Relaxed structures from a DFT study of these cases:
- the reaction Y(acnac)* + Hacnac(g) → Y(acnac)2* + H* (on O) (acnac = 4-iminopent-2-en-2-olate) at a top Y atom (originally bonded to 5 O) on bare bixbyite Y2O3(111)
- a top Y atom (originally bonded to 5 O) carrying 1 acnac (the surface has 1 H on its O atoms; acnac = 4-iminopent-2-en-2-olate) on bare bixbyite Y2O3(111)
- a top Y atom (originally bonded to 5 O) carrying 2 acnac (the surface has 2 H on its O atoms; acnac = 4-iminopent-2-en-2-olate) on bare bixbyite Y2O3(111)

They can include metastable forms and reference structures, such as a clean host or a free molecule. Learned potentials proposed many of the starting structures, and made any amorphous part.

A slab (C10H18N2O74Y48), relaxed in r2SCAN+rVV10 with the first 40 atoms held:
152
Lattice="14.9658 0 0 -7.4829 12.9608 0 0 0 27.5" pbc="T T F"
O -0.028 6.558 6
O -1.793 9.699 6
O 1.81 9.658 6
O 3.585 6.307 6.317
O -3.818 6.697 6.316
O 0.222 12.912 6.317
O 9.199 3.11 6.449
O 7.665 6.412 6.45
O 10.955 0.029 6.457
O 5.573 3.434 6.451
O 2.027 3.454 6.459
O 9.457 9.473 6.458
Y -0.003 8.639 6.75
Y 7.278 2.026 6.811
Y 9.565 5.29 6.811
Y 5.596 5.64 6.811
Y -1.866 5.791 6.893
Y 3.394 8.45 6.894
Y -1.538 11.675 6.894
Y 11.103 2.109 7.04
Y 3.754 2.286 7.041
Y 1.62 5.534 7.039
Y 7.582 8.562 7.041
Y -3.504 8.785 7.039
Y 1.873 11.597 7.039
Y 0.318 2.337 7.259
Y -5.621 11.512 7.259
Y 5.294 12.068 7.259
O 1.976 0.774 7.368
O 13.301 1.325 7.368
O 7.161 10.857 7.368
O 5.379 0.816 7.641
O 11.563 4.25 7.64
O 5.496 7.889 7.642
O -0.355 4.382 7.806
O 3.86 10.463 7.805
O -3.515 11.071 7.805
O -1.696 7.598 8.076
O 1.743 7.694 8.076
O -0.058 10.624 8.076
O 7.552 2.296 8.994
O 5.682 5.285 8.967
O 9.201 5.392 8.976
O 11 1.9 9.216
O 3.602 2.483 9.207
O 7.829 8.575 9.193
O 1.967 5.136 9.364
O -4.052 8.664 9.352
O -5.802 11.662 9.438
O 2.062 12.135 9.365
O 5.525 12.156 9.443
O 0.261 2.106 9.452
Y 2.137 0.891 9.825
Y 10.965 4.152 9.813
Y 5.848 7.443 9.795
Y 7.179 10.654 9.795
Y 5.624 1.334 9.862
Y 13.096 1.386 9.853
Y -0.002 4.319 10.001
Y -3.736 10.809 10.014
Y 3.732 10.774 9.998
Y 7.483 4.301 10.069
Y 3.95 4.486 10.181
Y 1.803 7.267 10.208
Y 9.377 7.296 10.198
Y -2.148 7.766 10.185
Y 0.313 10.929 10.206
Y 9.102 1.189 10.296
O -0.307 6.503 10.63
O 2.007 9.447 10.633
O -1.709 9.933 10.573
O 4.017 0.007 10.711
O 12.934 3.508 10.707
O 5.488 9.449 10.663
O 7.187 0.016 10.812
O 11.342 6.156 10.789
O 3.926 6.755 10.78
O 5.679 3.297 10.998
O 7.413 6.392 11.024
O 9.301 3.373 11.105
O 7.571 10.976 11.935
O 1.63 1.114 11.977
O 13.147 0.982 12.054
O -3.962 10.558 12.236
O 3.731 11.107 12.168
O 0.276 4.18 12.3
O 9.6 0.81 12.411
O 3.343 4.382 12.364
O 9.599 7.867 12.361
O 0.273 10.667 12.556
O 1.605 7.338 12.728
O -1.992 7.84 12.685
Y -0.352 6.317 12.794
Y -1.851 10.079 12.759
Y -1.65 3.139 12.875
Y 11.16 6.357 12.938
Y 3.806 6.547 12.941
Y 2.209 9.626 12.874
Y 5.642 9.939 12.944
O 7.202 2.109 12.982
Y -3.913 12.818 13.005
Y 1.963 2.886 13.118
Y 9.057 9.923 13.141
Y 0.071 12.911 13.145
Y 5.455 3.364 13.225
Y 7.659 6.628 13.187
Y 7.478 12.857 13.155
O 9.336 5.222 13.347
Y 3.989 12.95 13.267
Y 9.133 2.998 13.41
O 5.716 5.609 13.421
O -2.105 5.124 13.602
O 4.039 8.593 13.552
O -1.942 12.103 13.599
O 7.304 8.711 13.739
O 3.819 1.967 13.756
O 11.462 2.237 14.034
O -5.696 11.94 14.011
O 5.749 11.869 14.046
O 0.021 2.08 14.26
O 2.302 11.457 14.541
H 11.364 2.408 14.975
O 7.119 3.66 15.056
H -0.132 1.981 15.203
N 8.253 0.866 15.334
H 7.616 1.654 15.466
N 9.956 3.91 15.718
H 10.968 4.043 15.702
H 5.101 5.292 15.762
C 2.689 11.522 15.784
H 3.278 9.458 15.901
H 4.6 10.604 15.862
C 7.009 4.432 16.077
C 3.599 10.432 16.274
C 8.898 0.639 16.447
C 5.603 4.712 16.543
C 9.458 4.786 16.546
C 2.354 12.546 16.648
H 5.07 3.763 16.659
C 8.068 5.007 16.761
H 11.421 5.498 17.117
H 10.13 6.719 17.225
H 7.988 2.332 17.435
C 10.372 5.663 17.371
H 3.665 10.414 17.361
H 5.565 5.265 17.48
H 7.812 5.677 17.572
H 2.78 12.484 17.641
C 8.637 1.489 17.663
H 9.575 1.874 18.068
H 8.176 0.878 18.444
H 10.238 5.458 18.436

A slab (C10H18N2O74Y48), relaxed in r2SCAN+rVV10 with the first 40 atoms held:
152
Lattice="14.9658 0 0 -7.4829 12.9608 0 0 0 27.5" pbc="T T F"
O -0.028 6.558 6
O -1.793 9.699 6
O 1.81 9.658 6
O 3.585 6.307 6.317
O -3.818 6.697 6.316
O 0.222 12.912 6.317
O 9.199 3.11 6.449
O 7.665 6.412 6.45
O 10.955 0.029 6.457
O 5.573 3.434 6.451
O 2.027 3.454 6.459
O 9.457 9.473 6.458
Y -0.003 8.639 6.75
Y 7.278 2.026 6.811
Y 9.565 5.29 6.811
Y 5.596 5.64 6.811
Y -1.866 5.791 6.893
Y 3.394 8.45 6.894
Y -1.538 11.675 6.894
Y 11.103 2.109 7.04
Y 3.754 2.286 7.041
Y 1.62 5.534 7.039
Y 7.582 8.562 7.041
Y -3.504 8.785 7.039
Y 1.873 11.597 7.039
Y 0.318 2.337 7.259
Y -5.621 11.512 7.259
Y 5.294 12.068 7.259
O 1.976 0.774 7.368
O 13.301 1.325 7.368
O 7.161 10.857 7.368
O 5.379 0.816 7.641
O 11.563 4.25 7.64
O 5.496 7.889 7.642
O -0.355 4.382 7.806
O 3.86 10.463 7.805
O -3.515 11.071 7.805
O -1.696 7.598 8.076
O 1.743 7.694 8.076
O -0.058 10.624 8.076
O 7.561 2.292 8.991
O 5.683 5.295 8.971
O 9.213 5.405 8.987
O 10.99 1.913 9.219
O 3.613 2.479 9.211
O 7.828 8.564 9.216
O 1.979 5.144 9.349
O 2.052 12.135 9.348
O -4.065 8.642 9.366
O -5.799 11.652 9.432
O 5.518 12.162 9.441
O 0.269 2.102 9.455
Y 2.143 0.88 9.834
Y 10.995 4.154 9.808
Y 5.856 7.447 9.815
Y 7.177 10.668 9.808
Y 5.617 1.329 9.863
Y 13.103 1.394 9.871
Y 0.003 4.324 9.999
Y 7.458 4.326 10.031
Y -3.742 10.801 10.004
Y 3.733 10.791 10.009
Y 9.094 1.155 10.234
Y 3.933 4.485 10.199
Y 1.817 7.268 10.2
Y -2.144 7.761 10.174
Y 0.302 10.913 10.202
Y 9.364 7.284 10.254
O -0.299 6.526 10.614
O 2.01 9.454 10.62
O -1.717 9.917 10.562
O -2.016 3.512 10.69
O 5.468 9.463 10.656
O -3.439 12.943 10.696
O 7.195 0.007 10.815
O 11.34 6.147 10.834
O 3.936 6.754 10.79
O 5.691 3.301 10.994
O 9.278 3.415 11.122
O 7.425 6.356 11.086
O 7.554 11.001 11.935
O 1.695 1.042 11.969
O 13.092 0.98 12.055
O 0.332 4.24 12.236
O -3.982 10.524 12.217
O 3.688 11.152 12.202
O 9.596 0.81 12.37
O 3.357 4.379 12.372
O 9.584 7.762 12.477
O 0.241 10.643 12.522
O 1.624 7.355 12.714
O -1.987 7.833 12.688
Y -1.874 10.067 12.749
Y -0.3 6.304 12.782
Y -1.544 3.112 12.932
Y 2.187 9.611 12.861
Y 5.622 9.994 12.928
O 7.141 2.062 13.007
Y -3.677 6.39 12.967
Y 3.799 6.545 12.957
Y -3.932 12.818 13.003
Y 1.889 2.839 13.147
Y 9.03 9.943 13.117
Y 9.113 2.827 13.214
Y 5.405 3.377 13.197
Y 0.048 12.852 13.154
Y 11.512 0.047 13.299
Y 7.604 6.662 13.332
Y -7.478 12.953 13.277
O 5.695 5.605 13.455
O 4.034 8.612 13.544
O -2.024 5.145 13.619
O -1.947 12.076 13.609
O 9.5 5.088 13.719
O 7.255 8.731 13.699
O 3.823 1.953 13.754
O 0.021 2.08 14.041
O 11.355 2.384 14
O -5.681 11.904 14.031
O 5.718 11.885 14.063
H 9.231 5.226 14.65
O 2.019 11.347 14.577
H 11.478 2.741 14.886
O 7.282 3.879 15.096
N 8.46 1.002 15.215
H 7.865 1.813 15.399
H 3.808 9.703 15.477
C 2.761 11.583 15.603
N 8.277 6.607 15.758
H 5.099 2.597 15.894
H 8.698 7.528 15.876
C 9.456 0.962 16.067
C 6.688 4.052 16.218
C 3.495 10.433 16.228
C 2.897 12.849 16.177
C 5.781 2.931 16.686
H 9.163 3.003 16.734
C 7.584 6.333 16.841
H 4.36 10.772 16.794
H 6.383 2.054 16.942
H 2.807 9.932 16.919
C 6.818 5.16 17.048
H 3.636 12.936 16.963
C 9.637 2.079 17.069
H 10.694 2.26 17.273
H 5.191 3.206 17.559
H 7.891 8.308 17.661
H 9.177 1.795 18.02
H 6.261 5.128 17.975
C 7.586 7.314 17.989
H 6.6 7.383 18.449
H 8.281 6.976 18.762

A slab (C10H18N2O74Y48), relaxed in r2SCAN+rVV10 with the first 40 atoms held:
152
Lattice="14.9658 0 0 -7.4829 12.9608 0 0 0 27.5" pbc="T T F"
O -0.028 6.558 6
O -1.793 9.699 6
O 1.81 9.658 6
O 3.585 6.307 6.317
O -3.818 6.697 6.316
O 0.222 12.912 6.317
O 9.199 3.11 6.449
O 7.665 6.412 6.45
O 10.955 0.029 6.457
O 5.573 3.434 6.451
O 2.027 3.454 6.459
O 9.457 9.473 6.458
Y -0.003 8.639 6.75
Y 7.278 2.026 6.811
Y 9.565 5.29 6.811
Y 5.596 5.64 6.811
Y -1.866 5.791 6.893
Y 3.394 8.45 6.894
Y -1.538 11.675 6.894
Y 11.103 2.109 7.04
Y 3.754 2.286 7.041
Y 1.62 5.534 7.039
Y 7.582 8.562 7.041
Y -3.504 8.785 7.039
Y 1.873 11.597 7.039
Y 0.318 2.337 7.259
Y -5.621 11.512 7.259
Y 5.294 12.068 7.259
O 1.976 0.774 7.368
O 13.301 1.325 7.368
O 7.161 10.857 7.368
O 5.379 0.816 7.641
O 11.563 4.25 7.64
O 5.496 7.889 7.642
O -0.355 4.382 7.806
O 3.86 10.463 7.805
O -3.515 11.071 7.805
O -1.696 7.598 8.076
O 1.743 7.694 8.076
O -0.058 10.624 8.076
O 7.534 2.295 8.974
O 5.679 5.281 8.977
O 9.205 5.386 8.988
O 11.004 1.901 9.217
O 3.624 2.482 9.213
O 7.815 8.575 9.211
O -4.064 8.653 9.346
O 2.045 12.135 9.344
O 0.285 2.104 9.448
O 2.004 5.14 9.356
O -5.814 11.657 9.438
O 5.518 12.151 9.435
Y 2.152 0.885 9.815
Y 5.612 1.314 9.846
Y 10.996 4.158 9.848
Y 5.854 7.44 9.796
Y 7.176 10.667 9.81
Y 13.119 1.397 9.854
Y 0.003 4.327 10.009
Y 7.487 4.308 10.048
Y -3.753 10.795 10.004
Y 3.728 10.826 10.012
Y 9.083 1.184 10.21
Y 3.95 4.477 10.206
Y 1.834 7.257 10.197
Y 9.386 7.288 10.228
Y -2.147 7.76 10.18
Y 0.293 10.95 10.207
O -1.726 9.945 10.54
O -0.282 6.543 10.596
O 2.028 9.461 10.61
O -1.999 3.49 10.691
O 5.452 9.457 10.68
O -3.447 12.942 10.691
O 11.34 6.175 10.838
O 3.964 6.748 10.819
O 7.173 0.054 10.868
O 5.727 3.247 11.036
O 9.259 3.346 11.084
O 7.392 6.368 11.07
O 13.189 0.85 12.009
O 1.708 1.063 11.955
O 7.506 11.003 11.966
O 0.37 4.274 12.225
O -3.985 10.55 12.229
O 9.542 0.737 12.299
O 3.705 11.155 12.273
O 3.395 4.396 12.385
O 9.536 7.859 12.365
O 0.255 10.643 12.482
O 1.672 7.351 12.703
O -1.953 7.89 12.674
Y -1.864 10.103 12.722
Y -0.296 6.321 12.767
Y 2.184 9.59 12.809
Y 5.597 9.951 12.889
Y -1.616 3.134 12.964
Y 3.842 6.527 12.978
Y -3.912 12.827 13.002
Y 1.884 2.878 13.141
Y -3.688 6.491 13.062
Y 9.028 9.947 13.13
Y 0.086 0.068 13.17
Y 11.452 0.232 13.215
Y 5.405 3.332 13.198
Y 7.633 6.694 13.241
Y 0.092 12.895 13.239
Y 9.32 2.833 13.312
O 9.405 5.172 13.347
O 7.224 2.144 13.466
O 11.425 2.374 13.65
O -2.012 5.211 13.559
O 5.759 5.542 13.575
O 4.04 8.613 13.584
O -1.922 12.105 13.611
O 3.807 1.953 13.737
O 7.228 8.75 13.742
O 0.036 2.081 14.019
O -5.686 11.933 14.02
O 5.736 11.919 14.241
H 9.538 5.038 14.323
H 0.75 10.344 14.942
N 1.311 11.198 14.902
O 9.323 0.947 14.984
H 5.729 11.804 15.195
N 10.39 7.107 15.348
O 9.165 4.185 15.616
H -3.975 7.892 15.604
C 2.247 11.152 15.838
C 10.136 0.648 15.92
H 3.259 9.275 15.886
H 11.266 2.441 16.02
H 6.872 3.226 15.956
C 8.195 4.896 16.01
C 8.17 6.31 16.044
C 9.247 7.254 15.984
C 2.994 12.282 16.235
H 8.056 8.993 16.3
H 6.07 4.767 16.425
C 6.973 4.164 16.509
H 7.262 6.723 16.471
C 2.563 9.844 16.517
H 1.656 9.245 16.636
H -5.185 9.257 16.626
C 10.76 1.76 16.707
C 8.96 8.543 16.72
H 3.718 12.135 17.026
H 9.966 2.341 17.18
H 11.453 1.392 17.462
H 3.022 9.983 17.494
H 7.119 3.903 17.561
H 8.774 8.355 17.779

A slab (C10H18N2O74Y48), relaxed in r2SCAN+rVV10 with the first 40 atoms held:
152
Lattice="14.9658 0 0 -7.4829 12.9608 0 0 0 27.5" pbc="T T F"
O -0.028 6.558 6
O -1.793 9.699 6
O 1.81 9.658 6
O 3.585 6.307 6.317
O -3.818 6.697 6.316
O 0.222 12.912 6.317
O 9.199 3.11 6.449
O 7.665 6.412 6.45
O 10.955 0.029 6.457
O 5.573 3.434 6.451
O 2.027 3.454 6.459
O 9.457 9.473 6.458
Y -0.003 8.639 6.75
Y 7.278 2.026 6.811
Y 9.565 5.29 6.811
Y 5.596 5.64 6.811
Y -1.866 5.791 6.893
Y 3.394 8.45 6.894
Y -1.538 11.675 6.894
Y 11.103 2.109 7.04
Y 3.754 2.286 7.041
Y 1.62 5.534 7.039
Y 7.582 8.562 7.041
Y -3.504 8.785 7.039
Y 1.873 11.597 7.039
Y 0.318 2.337 7.259
Y -5.621 11.512 7.259
Y 5.294 12.068 7.259
O 1.976 0.774 7.368
O 13.301 1.325 7.368
O 7.161 10.857 7.368
O 5.379 0.816 7.641
O 11.563 4.25 7.64
O 5.496 7.889 7.642
O -0.355 4.382 7.806
O 3.86 10.463 7.805
O -3.515 11.071 7.805
O -1.696 7.598 8.076
O 1.743 7.694 8.076
O -0.058 10.624 8.076
O 7.541 2.283 8.979
O 5.671 5.273 8.97
O 9.196 5.373 8.98
O 11.018 1.886 9.207
O 3.626 2.482 9.211
O 7.811 8.581 9.205
O -4.071 8.658 9.342
O 1.998 5.138 9.354
O -5.813 11.659 9.439
O 2.049 12.128 9.358
O 5.521 12.15 9.446
O 0.278 2.098 9.452
Y 2.156 0.882 9.81
Y 5.62 1.32 9.844
Y 10.994 4.171 9.831
Y 5.839 7.444 9.79
Y 7.184 10.659 9.812
Y 13.106 1.388 9.855
Y 0.003 4.331 9.995
Y -3.755 10.789 10.008
Y 3.732 10.821 10.011
Y 7.495 4.318 10.06
Y 9.104 1.188 10.229
Y 3.952 4.479 10.195
Y 1.819 7.251 10.198
Y 9.379 7.28 10.228
Y -2.168 7.749 10.195
Y 0.289 10.95 10.213
O -0.291 6.529 10.595
O 2.028 9.46 10.615
O -1.726 9.951 10.55
O -1.996 3.476 10.69
O 5.447 9.461 10.683
O -3.439 12.946 10.688
O 11.343 6.166 10.795
O 3.946 6.748 10.818
O 7.201 0.071 10.9
O 5.723 3.251 11.031
O 9.285 3.301 11.031
O 7.348 6.389 11.028
O 1.7 1.054 11.95
O 7.508 11.006 11.969
O 13.09 0.902 12.076
O 0.359 4.257 12.226
O -3.974 10.567 12.239
O 9.538 7.896 12.323
O 3.705 11.167 12.296
O 9.603 0.829 12.37
O 3.384 4.391 12.375
O 0.259 10.647 12.493
O 1.641 7.345 12.708
O -1.979 7.866 12.655
Y -1.867 10.082 12.73
Y -0.355 6.333 12.768
Y 2.17 9.569 12.802
Y -1.516 3.135 12.906
Y 5.622 9.913 12.891
O 9.279 5.191 13.046
Y 3.832 6.522 12.977
Y -3.904 12.814 12.998
Y 1.903 2.865 13.137
Y 11.143 6.37 13.082
Y 9.038 9.917 13.144
Y 0.1 0.041 13.174
Y 5.388 3.355 13.19
Y 7.66 6.635 13.21
Y 0.084 12.946 13.223
Y 11.427 0.144 13.276
Y 9.251 3.019 13.287
O 7.243 2.22 13.436
O -2.048 5.141 13.531
O 5.734 5.536 13.585
O 4.028 8.608 13.577
O -1.905 12.118 13.608
O 3.812 1.948 13.733
O 7.241 8.743 13.738
O 11.477 2.435 13.948
O 0.055 2.069 14.019
O -5.687 11.938 14.026
O 5.765 11.88 14.249
H 11.454 2.933 14.775
H 0.749 10.487 14.914
N 1.325 11.328 14.858
O 9.208 1.11 15.134
N 10.583 7.437 15.22
H 5.812 11.736 15.197
H -3.881 8.306 15.402
O 9.813 4.385 15.459
H 3.33 9.381 15.738
C 2.314 11.262 15.731
H 7.608 3.138 15.851
C 8.78 4.953 15.904
C 9.457 7.438 15.898
C 10.091 0.754 15.966
C 8.547 6.347 16.003
C 3.089 12.39 16.084
H 8.019 8.965 16.288
C 7.664 4.065 16.427
H 6.697 4.57 16.418
H -5.271 9.527 16.449
C 2.655 9.951 16.391
H 7.617 6.605 16.499
H 1.751 9.354 16.537
H 10.43 2.772 16.636
C 9.019 8.686 16.629
H 3.863 12.228 16.825
C 10.646 1.753 16.948
H 11.718 1.608 17.095
H 3.144 10.087 17.354
H 7.895 3.788 17.46
H 8.966 8.506 17.705
H 10.166 1.581 17.917

A slab (C10H18N2O74Y48), relaxed in r2SCAN+rVV10 with the first 40 atoms held:
152
Lattice="14.9658 0 0 -7.4829 12.9608 0 0 0 27.5" pbc="T T F"
O -0.028 6.558 6
O -1.793 9.699 6
O 1.81 9.658 6
O 3.585 6.307 6.317
O -3.818 6.697 6.316
O 0.222 12.912 6.317
O 9.199 3.11 6.449
O 7.665 6.412 6.45
O 10.955 0.029 6.457
O 5.573 3.434 6.451
O 2.027 3.454 6.459
O 9.457 9.473 6.458
Y -0.003 8.639 6.75
Y 7.278 2.026 6.811
Y 9.565 5.29 6.811
Y 5.596 5.64 6.811
Y -1.866 5.791 6.893
Y 3.394 8.45 6.894
Y -1.538 11.675 6.894
Y 11.103 2.109 7.04
Y 3.754 2.286 7.041
Y 1.62 5.534 7.039
Y 7.582 8.562 7.041
Y -3.504 8.785 7.039
Y 1.873 11.597 7.039
Y 0.318 2.337 7.259
Y -5.621 11.512 7.259
Y 5.294 12.068 7.259
O 1.976 0.774 7.368
O 13.301 1.325 7.368
O 7.161 10.857 7.368
O 5.379 0.816 7.641
O 11.563 4.25 7.64
O 5.496 7.889 7.642
O -0.355 4.382 7.806
O 3.86 10.463 7.805
O -3.515 11.071 7.805
O -1.696 7.598 8.076
O 1.743 7.694 8.076
O -0.058 10.624 8.076
O 7.567 2.286 8.983
O 5.7 5.292 8.963
O 9.21 5.398 8.986
O 10.983 1.921 9.224
O 3.618 2.46 9.21
O 7.815 8.56 9.218
O 1.997 5.136 9.335
O 2.042 12.162 9.348
O 0.275 2.096 9.439
O -4.05 8.639 9.373
O -5.807 11.666 9.447
O 5.524 12.16 9.436
Y 5.602 1.307 9.837
Y 13.123 1.402 9.826
Y 10.999 4.18 9.826
Y 5.811 7.449 9.82
Y 7.18 10.652 9.809
Y 2.129 0.902 9.885
Y 0.013 4.324 9.997
Y 7.473 4.311 10.018
Y -3.751 10.786 10.012
Y 3.736 10.823 10.007
Y 9.093 1.173 10.238
Y 3.953 4.484 10.155
Y 1.833 7.258 10.209
Y 9.386 7.277 10.229
Y -2.098 7.73 10.203
Y 0.297 10.951 10.205
O 2.015 9.488 10.561
O -1.707 9.927 10.556
O 12.938 3.505 10.657
O -0.272 6.476 10.655
O 5.453 9.474 10.677
O -3.458 12.942 10.731
O 7.173 0.06 10.872
O 11.351 6.176 10.873
O 3.94 6.715 10.855
O 5.748 3.24 10.986
O 7.363 6.349 11.076
O 9.281 3.446 11.158
O 13.268 0.943 11.986
O 1.671 1.124 12.048
O 7.586 10.935 11.951
O 0.306 4.124 12.195
O -3.979 10.474 12.23
O 3.672 11.152 12.236
O 3.428 4.298 12.258
O 9.542 0.754 12.365
O 9.481 7.692 12.406
O 1.637 7.439 12.532
O 0.268 10.671 12.519
O -1.884 7.851 12.716
Y -1.843 10.082 12.734
Y 2.186 9.582 12.759
Y -1.682 3.13 12.859
Y -0.155 6.191 12.881
Y 5.58 9.979 12.956
Y -3.947 12.84 13.023
Y 5.391 3.329 13.143
Y 3.644 6.435 13.098
Y -3.601 6.547 13.087
Y 11.588 0.147 13.24
Y 1.955 3.038 13.246
Y 7.527 6.709 13.213
Y 9.063 9.866 13.151
Y 0.038 12.936 13.21
Y 7.533 12.863 13.156
Y 9.349 2.778 13.273
O 7.233 2.193 13.398
O -2.022 5.167 13.578
O 5.701 5.51 13.622
O 4 8.562 13.577
O -1.954 12.095 13.611
O 11.441 2.35 13.679
O 7.225 8.711 13.749
O 3.814 1.962 13.782
O -5.672 11.86 14.038
O 5.763 11.902 14.026
O 9.389 5.248 14.21
O -0.022 2.064 14.257
O 1.818 5.246 14.357
N 1.323 11.555 14.922
N -4.231 7.956 15.049
H 0.826 10.665 14.993
O 9.145 1.4 15.244
H -0.233 2.043 15.194
H -3.77 8.859 15.167
H 1.751 5.343 15.311
H 7.063 4.393 15.449
C 8.879 5.484 15.407
H 3.472 9.692 15.628
C 2.382 11.541 15.703
C 10.17 1.052 15.91
H 8.465 3.415 15.88
C 9.736 7.869 15.884
C 8.016 4.406 15.991
C 3.157 12.695 16.002
H 11.099 2.969 16.056
C 8.951 6.684 16.085
C 2.835 10.247 16.33
H 8.294 9.294 16.53
H 1.971 9.617 16.56
H -5.011 9.916 16.553
H 4.044 12.53 16.597
C 10.884 2.118 16.703
C 9.337 9.037 16.743
H 7.805 4.584 17.043
H 8.32 6.73 16.964
H 11.814 1.756 17.14
H 3.406 10.41 17.243
H 10.225 2.446 17.512
H 9.396 8.776 17.801

A slab (C10H18N2O74Y48), relaxed in r2SCAN+rVV10 with the first 40 atoms held:
152
Lattice="14.9658 0 0 -7.4829 12.9608 0 0 0 27.5" pbc="T T F"
O -0.028 6.558 6
O -1.793 9.699 6
O 1.81 9.658 6
O 3.585 6.307 6.317
O -3.818 6.697 6.316
O 0.222 12.912 6.317
O 9.199 3.11 6.449
O 7.665 6.412 6.45
O 10.955 0.029 6.457
O 5.573 3.434 6.451
O 2.027 3.454 6.459
O 9.457 9.473 6.458
Y -0.003 8.639 6.75
Y 7.278 2.026 6.811
Y 9.565 5.29 6.811
Y 5.596 5.64 6.811
Y -1.866 5.791 6.893
Y 3.394 8.45 6.894
Y -1.538 11.675 6.894
Y 11.103 2.109 7.04
Y 3.754 2.286 7.041
Y 1.62 5.534 7.039
Y 7.582 8.562 7.041
Y -3.504 8.785 7.039
Y 1.873 11.597 7.039
Y 0.318 2.337 7.259
Y -5.621 11.512 7.259
Y 5.294 12.068 7.259
O 1.976 0.774 7.368
O 13.301 1.325 7.368
O 7.161 10.857 7.368
O 5.379 0.816 7.641
O 11.563 4.25 7.64
O 5.496 7.889 7.642
O -0.355 4.382 7.806
O 3.86 10.463 7.805
O -3.515 11.071 7.805
O -1.696 7.598 8.076
O 1.743 7.694 8.076
O -0.058 10.624 8.076
O 7.567 2.289 8.979
O 5.696 5.289 8.964
O 9.213 5.396 8.989
O 10.984 1.916 9.226
O 3.625 2.462 9.205
O 7.81 8.562 9.223
O 1.994 5.138 9.333
O 0.275 2.086 9.443
O -4.052 8.638 9.371
O -5.807 11.656 9.448
O 2.042 12.166 9.351
O 5.523 12.153 9.431
Y 5.601 1.312 9.835
Y 13.122 1.398 9.845
Y 11.017 4.175 9.838
Y 5.807 7.433 9.811
Y 7.182 10.659 9.81
Y 2.145 0.898 9.862
Y 0.003 4.325 10.004
Y 7.468 4.315 10.016
Y -3.747 10.784 10.009
Y 3.735 10.839 10
Y 9.087 1.186 10.224
Y 3.939 4.48 10.173
Y 1.83 7.255 10.206
Y 9.387 7.277 10.234
Y -2.098 7.728 10.205
Y 0.294 10.953 10.205
O -0.275 6.492 10.645
O 2.024 9.502 10.564
O -1.705 9.93 10.558
O 12.948 3.476 10.678
O 5.44 9.461 10.67
O -3.437 12.932 10.713
O 7.177 0.063 10.873
O 11.35 6.175 10.874
O 3.939 6.717 10.855
O 5.748 3.239 10.99
O 7.359 6.349 11.082
O 9.274 3.446 11.152
O 13.193 0.843 12.006
O 1.724 1.083 12.004
O 7.516 10.96 11.968
O 0.329 4.177 12.175
O -3.989 10.48 12.229
O 3.424 4.303 12.271
O 3.72 11.162 12.264
O 9.532 0.765 12.357
O 9.472 7.702 12.413
O 1.638 7.456 12.528
O 0.271 10.672 12.525
O -1.896 7.858 12.71
Y -1.85 10.081 12.732
Y 2.186 9.578 12.752
Y -0.153 6.196 12.885
Y 5.572 9.917 12.877
Y -1.611 3.102 12.952
Y -3.942 12.849 13.015
Y 5.357 3.33 13.146
Y 3.629 6.409 13.101
Y -3.594 6.536 13.089
Y 9.035 9.906 13.131
Y 0.116 0.072 13.156
Y 11.488 0.213 13.226
Y 7.526 6.713 13.218
Y 0.017 12.946 13.195
Y 9.322 2.818 13.268
Y 1.871 3.016 13.306
O 7.223 2.194 13.403
O -2.009 5.176 13.59
O 5.701 5.516 13.629
O 4.012 8.56 13.563
O -1.951 12.092 13.612
O 11.406 2.367 13.662
O 3.799 1.954 13.782
O 7.207 8.726 13.752
O -5.688 11.88 14.032
O -0.003 2.055 14.05
O 9.363 5.243 14.209
O 5.752 11.877 14.224
O 1.806 5.281 14.358
H 0.858 10.691 14.949
N 1.355 11.582 14.908
N -4.221 7.926 15.06
O 9.178 1.409 15.236
H -3.755 8.826 15.17
H 5.818 11.78 15.177
H 1.709 5.347 15.312
C 8.864 5.474 15.414
H 7.037 4.401 15.458
H 3.449 9.688 15.644
C 2.389 11.558 15.72
C 10.181 1.073 15.935
H 8.433 3.407 15.874
C 9.753 7.845 15.9
C 7.993 4.401 15.994
C 3.159 12.709 16.047
H 11.122 2.978 16.065
C 8.956 6.666 16.1
C 2.82 10.255 16.346
H 8.323 9.257 16.605
H 1.946 9.637 16.57
H -4.988 9.894 16.56
C 10.883 2.144 16.727
H 3.999 12.548 16.711
C 9.375 9.01 16.774
H 7.791 4.572 17.049
H 8.336 6.711 16.987
H 11.801 1.788 17.192
H 3.386 10.403 17.265
H 10.205 2.497 17.509
H 9.481 8.749 17.829
